DFT results

PBE0-D3(BJ)//ωB97X-D3(BJ) run on gas-phase dissociation Sb(vinyl)Cl2 → Sb(vinyl)Cl + Cl (remark: not checked against measurements) finished: 0 K bond dissociation energy = 3.33 eV
optB88-vdW//rev-vdW-DF2 run on SiClOCH₃ adsorbed on the Si-terminated NbSi₂(101̄2) surface (remark: the same calculation in rev-vdW-DF2 missed its lab check) finished: ΔE_f (references: CH₄(g), H₂O(g), SiH₄(g), HCl(g), H₂(g)) = -1.41 eV
r2SCAN+rVV10 run on m-HfO₂ (001) slab in vacuum (P21/c, 3 cation layers), bare (remark: not checked against measurements; it may have no barrier to the lower form; only metastable) finished: ECoN in cation layer 1 (numbered from the side with the higher vacuum level) = 4.9, ECoN in cation layer 2 (numbered from the side with the higher vacuum level) = 6.3, ECoN in cation layer 3 (numbered from the side with the higher vacuum level) = 5.0
LC-ωPBE-D3(BJ)/SMD//B3LYP-D4 run on Ge–Ge bond scission in the Ge model cluster GeH₂F–GeH₃ by F⁻(aq), 3 further explicit waters, etchant at 1 mol/L, direct path with no adduct (remark: this method missed its lab check) finished: ΔG of the reactant complex vs. separated reactants (25 °C) = 41.6 kJ/mol, Gibbs energy of the first transition state relative to the separated reactants (Ge-F forms, Ge-O forms and Ge-Ge breaks, 25 °C) = 145.5 kJ/mol, Gibbs energy with respect to the infinitely separated reactants of the intermediate with the bond cleaved and a new group attached to the centre at 25 °C = 139.7 kJ/mol, Gibbs free energy of the second transition state (H transfer) relative to the separated reactants at 25 °C = 143.6 kJ/mol, relative Gibbs energy of the post-reaction complex (25 °C, separated reactants as zero) = 19.2 kJ/mol
harmonic transition-state theory on rev-vdW-DF2 run on surface reaction SiHF₃* → SiHF₂* + F* on the Ni-terminated δ-Ni₂Si(100) surface (axes b < a < c) (remark: this method missed its lab check on barriers; it probably has a faster way to split) finished: lg(k_fwd/s⁻¹) at 200 °C = 4.8, lg(k_fwd/s⁻¹) at 300 °C = 6.2, lg(k_fwd/s⁻¹) at 400 °C = 7.2, log10(k_rev/s⁻¹) at 300 °C, per site at unit coverages = 7.7, log10 of the reaction probability per gas-surface collision at 300 °C = -1.2
r2SCAN+rVV10 run on Ru (0001), bare, reaction [C6H17N2Si]* + Hf(OtBu)4 → OtBu* + [C6H17N2Si]Hf(OtBu)3* (Hf(OtBu)4 = tetrakis(tert-butoxo)hafnium) at a full inhibitor layer of bis(dimethylamino)dimethylsilane (bound by SiMe2(NMe2)2 → SiC6H17N2* + ½ H2; 1.9 per nm²), less one molecule per cell,, 1.57 nm² cell (remark: not checked against measurements; from a constrained structure, not a true saddle) finished: E_TS relative to the separated reactants = 1.66 eV, E_TS − E_IS, with the adsorbed state as initial state (IS) = 3.09 eV
DFT (r2SCAN) run on interstitial O in amorphous In-Ga-Zn-O with an In:Ga:Zn atomic ratio of 4:1:1, charge -1, with O bonded to In at 2.10 Å, In at 2.13 Å (remark: a learned potential made the glass) finished: Bader charge on that O atom = -0.78 e
ωB97X-D3(BJ) run on the reactant complex of the gas-phase ligand exchange Pt(MeCp)(CH3)3 + AlI3 → Pt(MeCp)(CH3)2I + Al(CH3)I2, singlet finished: entropy minus the summed entropies of the isolated reactants, all at 1 bar and 298 K = -208.7 J/(mol K), length of the additional Pt-I bond between the two reactants = 2.81 Å, bond order (Mayer) of the additional Pt···I bonding interaction between the reactants = 0.37, length of the additional C-Al bond between the two reactants = 2.00 Å, bond order (Mayer) of the additional C···Al bonding interaction between the reactants = 0.84, net Hirshfeld charge on the first reactant moiety = 0.07 e
PBEsol + Landauer transport run on bcc W(110) / D023 Al3Zr(114) junction, listed from the bottom up, matched at 16:2 surface cells, strained by up to 1.6%, each crystal's close-packed rows turned from the last one's by 15° (remark: the same calculation in r2SCAN missed its lab check on sharp joins of pure metals; an idealized interface) finished: resistance-area product = 2.44 fΩ m², average reflection probability R for electrons incident from the lower W side = 73.8 %, mean electron reflection probability, upper Al₃Zr side = 39.8 %, area-normalised Landauer conductance, G/A = 0.2324 ×10¹⁵ S/m²
HSE06 on r2SCAN geometries run on underdense amorphous InGaZnO₄ of density 5.53 g/cm³, O atom (bonded to 1 In, 1 Ga and 2 Zn; 3.14 Å from the defect) at an O vacancy holding one H (charge -1; as H on metal; the missing O was bonded to 2 In and 1 Zn; nearest metals Zn at 1.7 Å, In at 1.7 Å, In at 2.3 Å, Zn at 3.2 Å and In at 3.3 Å) (remark: such values missed their lab check; a learned potential made the glass; metals trap two of the electrons, and in HSE06 such forms are almost never as stable as charge +1; the sign means little, as η is near 1) finished: C_Q (e²qQ/h) of ¹⁷O = 4.25 MHz
PBE0-D3(BJ)//ωB97X-D3(BJ) run on gaseous ZrFCl⁻, doublet, anion of: chlorofluorozirconium (remark: a ground state's spin is unsure) finished: quartet–doublet electronic energy gap (E_Q − E_D) = 0.08 eV
RPBE run on W(110)-supported Zn3 cluster, unreacted with the surface (remark: the same calculation in r2SCAN+rVV10 missed its lab check) finished: energy of the heaped or upright form less the flat-lying form = 0.91 eV
hybrid DFT (HSE06) run on 3C-SiC (F-43m), interstitial Ar (remark: the carriers may be the host's own; a lower state may be missing; this method missed its lab check) finished: (+/2+) charge transition level above the VBM = 1.44 eV, (+/2+) charge transition level below the CBM = 0.79 eV, (0/+) charge transition level above the VBM = 2.06 eV, (0/+) charge transition level below the CBM = 0.16 eV
rev-vdW-DF2 on r2SCAN+rVV10 geometries run on hydrogenated amorphous silicon carbonitride (SiCN:H) with 21% H (modelled as Si46N32C26H28), reaction Si-N + HF → Si-F + H-N of one molecule with one Si-N bond, lowest found in a search over such bonds (remark: barely checked against measurements; the glass is a bond-switching model; this glass's gap and easiest reactions may be those of defects; probably about 0.2 eV too low, to judge by coupled cluster on molecules) finished: energy of the transition state with respect to the separated reactants (free molecule and glass) = -0.19 eV
a collision-limit estimate on ωB97M(2)//PBE0-D3(BJ) with Lindemann falloff run on gas-phase reaction Mo(acac)3 → Mo(CH3C(O)CHC(CH2)O)(acac)2 + H, acac: acetylacetonate (remark: not checked against measurements) finished: upper-limit log10 k (k in s⁻¹) at 300 °C with 100 Pa of N₂ as bath gas = -15.0
r2SCAN + Boltzmann transport with a constant mean free path run on Y3Cu4Si4 (Immm), r2SCAN structure, axes a < b < c (remark: not checked against measurements) finished: three-axis average of the transverse orbital MR at a field-mean free path product of 100 T nm = 1.3 %, three-axis average of the transverse orbital MR at a field-mean free path product of 1000 T nm = 36 %, orbital contribution to the longitudinal magnetoresistance at Bλ = 100 T nm, averaged over x, y and z = 0.49 %, orbital contribution to the longitudinal magnetoresistance at Bλ = 1000 T nm, averaged over x, y and z = 9.6 %